Simulation summary

GW (G0W0 from PBE) gives RbZnScN2 in P-4m2 a theoretical band gap of 1.5 eV. r²SCAN gives V3NiP4O16 in Pm a largest spin moment on one atom of 1.850 μB. SevenNet-0 (machine-learned potential) predicts that Mo4AlCP2 in P-3m1 (remark: without LO-TO splitting) has a highest zone-center phonon of 586 cm⁻¹. rVV10 gives MnBN2 in P-6m2 (remark: without LO-TO splitting) a highest zone-center phonon of 1094 cm⁻¹.